Calculated properties

crystal	space group	method	shear modulus of elasticity [GPa]	Young's modulus E [GPa]
HfCuSn	P63/mmc	r2SCAN meta-GGA	64	165
Ta3Nb3InSn	R3, rhombohedral	GGA-PBE	38	106
NaCoP	P4/nmm	r2SCAN meta-GGA	40	99
NaInCl2F2	P2/c	r2SCAN+rVV10	12	33
Zr4C3S	P63/mmc, hexagonal	GGA-PBE	130	317
Rb2Mo8O25	C2/m	r2SCAN+rVV10	29	71.7
CaCu5-type LaCu5	P6/mmm	r2SCAN meta-GGA	31	84
Li2GeF6	P-31m, trigonal	r2SCAN meta-GGA	46	114
Li3TeS3Cl	R3m, rhombohedral	r2SCAN+rVV10	7	20
ScIr2Si2	P21/c, monoclinic	r2SCAN meta-GGA	93	241
ZrIrGe	Pnma, orthorhombic	r2SCAN meta-GGA	96.9	250
PbO	P213, cubic	r2SCAN meta-GGA	18.2	46
CaMn2B6	Immm, orthorhombic	GGA-PBE	153	363
NiAs-type TiSb	-	r2SCAN meta-GGA	51	130
Tl2CdSnTe4	I-42m	r2SCAN+rVV10	14.8	37.6
MgMnAl2O6	R3, rhombohedral	r2SCAN+U	137	342
Ca2B2O5	P-1, triclinic	r2SCAN meta-GGA	39	103
Sr2Ca2Bi2O	I4/mmm	r2SCAN meta-GGA	32.3	78
ScMgB	P-3m1, trigonal	r2SCAN meta-GGA	59	140
CsAg3HgTe3	Cmme, orthorhombic	r2SCAN+rVV10	5	14
Nb2CoB2H	P4/mbm, tetragonal	r2SCAN meta-GGA	164	407
CeRu2P2	I4/mmm, tetragonal	r2SCAN meta-GGA	101.5	245
NaHg2O2I	Cccm, orthorhombic	r2SCAN+rVV10	11	31
GdTiN2	R-3m, rhombohedral	r2SCAN meta-GGA	145	355
A15 Nb3Os	Pm-3n, cubic	GGA-PBE	89.2	237
Tl4GeTe3	Cc	r2SCAN+rVV10	12	31
NaRhSi	Pnma, orthorhombic	r2SCAN meta-GGA	41	109
La2Ir7	R-3m, rhombohedral	r2SCAN meta-GGA	67	183
perovskite-type LuRh3B	-	r2SCAN meta-GGA	100.4	259
Ni2In5Sn	P-4m2	r2SCAN meta-GGA	25	66
Mn2CoZn2	I4/mmm, tetragonal	r2SCAN meta-GGA	67	169
LiWSe2	P-1, triclinic	r2SCAN meta-GGA	46.9	117